Na₃In₃RhO₈ [R3̄m] | DFT (r2SCAN) | 300 K effective density of valence-band states N_V: 1.2e+21 per cm³ | energy separation to the next valence band of the same spin: 0.00 eV | absolute energy difference between the majority- and minority-spin VBMs: 0.22 eV
Bi6TiV2O16 [C2] | DFT (r2SCAN) | K: 56.8 GPa
ZrTe₂At₂ [P1̄] | r2SCAN+rVV10 | smallest tellurium–tellurium separation d_min: 2.70 Å | minimum Zr–Te interatomic distance: 2.96 Å | minimum Zr–At interatomic distance: 3.05 Å
Rb3Fe2Se4 [Pnma] | r2SCAN+rVV10 | hole eff. mass (c direction): 25 m_0 | m_h* along b: 28 m_0
Ni₁₀Sn₅P₃ [P1̄], 119Sn Mössbauer spectrum | DFT (r2SCAN) | average isomer shift relative to CaSnO₃ or SnO₂: 1.82 mm/s
Pr2Co2I [P63/mmc] | r2SCAN+rVV10 | EFG V_zz (Co): 3.61 ×10²¹ V/m² | Co quadrupolar asymmetry parameter η_Q: 0.00 | magnitude of e²qQ/h at the Co site: 36.6 MHz | max. NQR freq. (Co): 7.85 MHz | EFG V_zz (I): 12.8 ×10²¹ V/m² | I quadrupolar asymmetry parameter η_Q: 0.00
NaBiCdO₄ [Imma] | DFT (r2SCAN) | CBM effective mass: 0.42 m_0
SrLa3Ga2 [Pmc21] | DFT (r2SCAN) | μ_0M_s: 0.059 T | spin polarization P at the Fermi energy: 81 %
Y₂Ni₃Cu₄ [Fmmm] | DFT (r2SCAN) | absorption cross section per particle volume (C_abs/V) for a small sphere immersed in water, 400 to 700 nm: 18 μm²/μm³ | absorption cross section per particle volume (C_abs/V) for a small sphere immersed in water, 700 to 1350 nm: 4.5 μm²/μm³
TiNiGa [P6̄m2] | DFT (r2SCAN) | interband imaginary permittivity ε″ at 3 eV: 14 | interband imaginary permittivity ε″ at 5 eV: 9.6
hexagonal LuMnO₃ [P6₃cm] | r2SCAN+U | E_form: -3.04 eV per atom
Sr₃P₂O₂S₆ [P3̄m1] | r2SCAN + SOC | spin-splitting energy ΔE (VB): 0.00 meV | k-linear spin-splitting coefficient of the valence band: 0.00 eV Å | magnitude of the conduction-band spin splitting: 0.00 meV | SOC-induced spin-splitting parameter α (conduction band): 0.00 eV Å
CoAl3 [P42/mnm] | DFT (r2SCAN) | interband imaginary permittivity ε″ at 3 eV: 18 | interband imaginary permittivity ε″ at 5 eV: 10
Sc₃NiIn₅ [P6̄2m] | DFT (r2SCAN) | real part of the dielectric function at 633 nm: 0.55 | imaginary part of the relative permittivity at 633 nm: 19
YbPu(PO₄)₂ [C2] | DFT (r2SCAN) | magnitude of the spin contribution to the ytterbium magnetic moment in the presence of SOC: 0.56 μ_B | magnitude of the spin contribution to the plutonium magnetic moment in the presence of SOC: 4.10 μ_B | total spin moment M_spin with spin–orbit coupling (SOC): 3.97 μB per formula unit
SrSn2S3 [P21/c] | r2SCAN+rVV10 | CBM effective mass: 0.37 m_0
Li₈Ce₇Ge₁₀ [Cmmm] | DFT (r2SCAN) | n(Ge 4p) per atom summed over filled states: 3.1 | E_F-referenced center of mass of the occupied Ge 4p partial DOS: -1.80 eV
Li₄VI₆F [Cm] | r2SCAN+U+rVV10 shifted to the HSE06 gap | theoretical onset–gap separation (E_onset − E_gap): 0.04 eV | photon energy at which the direct absorption coefficient reaches 10 μm⁻¹: 3.27 eV | direct absorption coefficient at 589 nm: 7.3 per μm | η_max of an ideal 0.5 μm thick solar cell (direct transitions only): 22.4 %
Mn₂AsTe₂ [R3̄m] | r2SCAN+rVV10 | n(Te 5s) per atom summed over filled states: 1.9 | E_F-referenced center of mass of the occupied Te 5s partial DOS: -11.23 eV | n(Te 5p) per atom summed over filled states: 4.4 | E_F-referenced center of mass of the occupied Te 5p partial DOS: -2.80 eV
CsLa2CuSeS3 [Cmcm] | r2SCAN+rVV10 | normalized first moment of the occupied Cu 3d projected density of states about the VBM: -1.56 eV | n(Se 4p) per atom summed over filled states: 4.8 | normalized first moment of the occupied Se 4p projected density of states about the VBM: -2.30 eV | n(S 3p) per atom summed over filled states: 4.8 | normalized first moment of the occupied S 3p projected density of states about the VBM: -2.62 eV
TiFeZn₄ [F4̄3m] | DFT (r2SCAN) | theoretical bandgap: 0.00 eV
Nb₆MoIr [Amm2] | DFT (r2SCAN) (remark: metallic, and in good metals electrons carry most of the heat) | B/G ratio: 2.75 | speed of longitudinal sound waves: 5.56 km/s | v_t: 2.75 km/s | average sound velocity: 3.09 km/s | Debye temperature θ_D: 358 K | amorphous limit of the lattice thermal conductivity: 0.93 W/(m·K)
Nb₂Te [P4/nmm] | r2SCAN+rVV10 | unscreened free-electron (Drude) plasma energy: 2.51 eV | smallest principal value of unscreened ħω_p: 1.80 eV | lowest bulk plasmon energy: 20.38 eV | opaque-surface solar absorptance α_sol: 45 % | visible light transmittance of a 10 nm film: 25 % | spectral width of the hyperbolic regime: 0.00 eV
BaPdAl₉ [P6₃/mmc] | DFT (r2SCAN) | R at λ = 450 nm: 71 % | R at λ = 550 nm: 68 % | R at λ = 633 nm: 68 % | R at λ = 650 nm: 69 %